BaAlSiF [P4/nmm], (100) surface plane, 12.6 Å film / HSE06 / E$_{vac}$ − E$_{VBM}$ 3.34 eV
Rb$_{2}$GeClBr$_{3}$ [Immm], (100) surface plane, 10.3 Å film / PBEsol+D3(BJ) / E$_{vac}$ − E$_{VBM}$ 4.60 eV
LiInSi2O6 [C2/c], (001) surface, 10.1 Å film / PBEsol / E$_{vac}$ − E$_{VBM}$ 6.07 eV
Cd$_{2}$HgTe$_{3}$ (cadmium mercury telluride) [Cc], (010) surface plane, 20.7 Å film / optB88-vdW / E$_{vac}$ − E$_{VBM}$ 5.22 eV
Ag$_{2}$TeI$_{4}$ [I4/m], (100) surface plane, 12.0 Å film / HSE06 / E$_{vac}$ − E$_{VBM}$ 6.75 eV
Ga$_{3}$NPSb [Cm], (010) surface plane, 3.7 Å film / PBEsol / E$_{vac}$ − E$_{VBM}$ 5.39 eV
strontium zirconate [C2/c], (001) surface plane, 8.3 Å film / HSE06 / E$_{vac}$ − E$_{VBM}$ 6.82 eV
zinc metasilicate ilmenite, (11$\bar{2}$0) surface plane, 9.5 Å film / r2SCAN / E$_{vac}$ − E$_{VBM}$ 7.43 eV
CsSrBiBr$_{6}$ (cesium strontium bismuth bromide) [P312], (11$\bar{2}$0) surface plane, 11.5 Å film / HSE06 / E$_{vac}$ − E$_{VBM}$ 7.25 eV
B$_{5}$N$_{4}$P [I$\bar{4}$], (100) surface plane, 6.0 Å film / HSE06 / E$_{vac}$ − E$_{VBM}$ 5.87 eV
CsClF$_{6}$ [R$\bar{3}$m], (11$\bar{2}$0) surface plane, 11.4 Å film / PBEsol+D3 / E$_{vac}$ − E$_{VBM}$ 7.50 eV
MgCu$_{2}$GeSe$_{4}$ [I$\bar{4}$2m], (100) surface plane, 11.4 Å film / PBEsol+D3 / E$_{vac}$ − E$_{VBM}$ 5.63 eV
CdZn$_{2}$S$_{2}$Te [P3m1], (11$\bar{2}$0) surface plane, 8.1 Å film / PBEsol / E$_{vac}$ − E$_{VBM}$ 5.52 eV
GaAlN$_{2}$ (gallium aluminum nitride) [Pca2$_{1}$], (100) surface plane, 13.6 Å film / LDA / E$_{vac}$ − E$_{VBM}$ 5.94 eV
MoGaO$_{3}$ (molybdenum gallium oxide) [C2/c], (110) surface plane, 13.4 Å film / HISS (remark: not the ground state) / E$_{vac}$ − E$_{VBM}$ 5.82 eV
RbLiBr2 [Immm], (100) surface, 6.4 Å film / HISS / E$_{vac}$ − E$_{VBM}$ 6.94 eV